Calculated properties

Within revPBE, hexagonal Cr$_6$BSnSi (space group P-6) is found to have a density of states within about 0.2 eV of the Fermi level of 0.969 states/eV per atom.

rhombohedral ordered In$_{0.5}$Ga$_{0.5}$P (space group R-3m) was studied in LAK, where its density of states within about 0.2 eV of the Fermi level equals 0.477 states/eV per atom.

Within DFT-LDA, tetragonal TaNbS$_5$ (space group I4mm) is found to have a density of states within about 0.2 eV of the Fermi level of 0.442 states/eV per atom.

hexagonal PbGe (space group P6$_3$mc) (under biaxial strain of +0.75% in the (11-20) plane) was studied in LAK, where its density of states within about 0.2 eV of the Fermi level equals 0.128 states/eV per atom, its energy relative to the unstrained cell equals 0.882 meV/atom and its mean in-plane stress, positive in tension equals 0.557 GPa.

monoclinic CoNiGeSi (space group P2$_1$/m) (under biaxial strain of -4.5% in the (001) plane) was studied in GGA-PBE (remark: doubtful: the average over energy may be far from the value at the Fermi level itself, and can even change the other way), where its density of states within about 0.2 eV of the Fermi level equals 0.384 states/eV per atom.

stumpflite (PtSb) was studied in GGA-PBE, where its density of states within about 0.2 eV of the Fermi level equals 0.486 states/eV per atom.

hexagonal Cd$_2$Bi (space group P6/mmm) was studied in GGA-PBE (remark: doubtful), where its density of states within about 0.2 eV of the Fermi level equals 0.520 states/eV per atom.

Within GGA-PBE, Pt2GeSi (space group Pmc21) (+3% shear strain between [100] and [001]) is found to have a density of states within about 0.2 eV of the Fermi level of 0.249 states/eV per atom, an energy relative to the unstrained cell of 2.217 meV/atom and a shear stress of 1.482 GPa.

Within RPBE+D3, hexagonal AuIn$_3$ (space group P6$_3$/mmc) is found to have a density of states within about 0.2 eV of the Fermi level of 0.386 states/eV per atom.

monoclinic ordered Zr$_{0.5}$Ti$_{0.5}$SeTe (space group P2/m) (under biaxial strain of -1.6% in the (001) plane) was studied in DFT-LDA, where its density of states within about 0.2 eV of the Fermi level equals 0.320 states/eV per atom, its energy relative to the unstrained cell equals 3.634 meV/atom and its mean in-plane stress, positive in tension equals -1.485 GPa.

Within DFT-LDA, MoRu (space group P-6m2) (-3.6% biaxial strain in the (0001) plane, other dimensions held) is found to have a density of states within about 0.2 eV of the Fermi level of 0.765 states/eV per atom and a mean Fermi velocity of 6.042 10⁵ m/s.

hexagonal ScHf$_5$ (space group P-62m) (P = 2 GPa) was studied in DFT-LDA, where its density of states within about 0.2 eV of the Fermi level equals 0.663 states/eV per atom.